formula, symmetry, functional, surface energy σ [J/m2]
LaCo₉Si₄(103) surface, I4/mcm, DFT-r2SCAN, 2.20